DFT results

monoclinic HfO2 (P21/c), P on Hf's site, charge -1, P relaxed off the site; DFT (PBEsol); d(P–O) for the 4th closest O atom among the neighbours of P and of its initial site 2.67 angstrom; P–O bond-stretching force constant (4th closest O atom among the neighbours of P and of its original site) -0.5 eV/Å²; d(P–O) for the 5th closest O atom among the neighbours of P and of its initial site 2.70 angstrom; P–O bond-stretching force constant (5th closest O atom among the neighbours of P and of its original site) -0.4 eV/Å²; d(P–O) for the 6th closest O atom among the neighbours of P and of its initial site 2.71 angstrom; P–O bond-stretching force constant (6th closest O atom among the neighbours of P and of its original site) -0.7 eV/Å²
amorphous InGaZnO₄ generated with a cooling rate of 270 K/ps, O atom (bonded to 2 In, 1 Ga and 1 Zn; 3.71 Å from the defect) at interstitial H (charge +1; as a hydroxyl; nearest metals Zn at 2.6 Å, In at 2.6 Å, In at 2.7 Å, Ga at 3.4 Å and Ga at 3.4 Å); LAK on r²SCAN geometries (remark: such values missed their lab check; a learned potential made the glass); ¹⁷O quadrupole coupling C_Q (eQV_zz/h) 3.01 MHz
α-quartz SiO₂ (P3₂21, No. 154), As replacing Si; DD-RSH-CAM (remark: this method missed its lab check); maximum stable charge state 1 e; lowest stable charge state -1 e
H/Si(111), reaction GeH4(g) + H* → GeH3* + H2(g) (exchange with a surface group; the molecule's Ge atom gives one of its own H atoms to the leaving group, and takes the surface's) at a surface Si atom, in-plane supercell area 1.15 nm²; rev-vdW-DF2//r²SCAN+rVV10 (remark: not checked against measurements); energy of adsorption before reaction, with negative values for bound states -0.14 eV; ΔE_rxn from the separated reactants to the separated products -0.36 eV; pre-desorption reaction energy, from separated reactants to adsorbed products -0.40 eV; energy required to desorb the gaseous product 0.04 eV
Al(Me-amd) adsorbed on Ru(10-15), Me-amd: N,N'-dimethylacetamidinate; rev-vdW-DF2 (remark: this method missed its lab check); E_f (vs. Al(s), CH₄(g), NH₃(g), H₂(g)) 0.29 eV
saddle-point configuration for an inward H hop at the Mo(110) surface, the most weakly bound atom of an adsorbed layer of 14.3 H atoms/nm² (8 per cell), with the others left on the surface, between its most stable site up to 2.15 Å deep and that 2.15 to 4.3 Å deep; rev-vdW-DF2; maximal host-lattice displacement u_max produced jointly by all H atoms in the cell 0.13 angstrom; energy needed to deform the host lattice to accommodate all H atoms in the cell 0.48 eV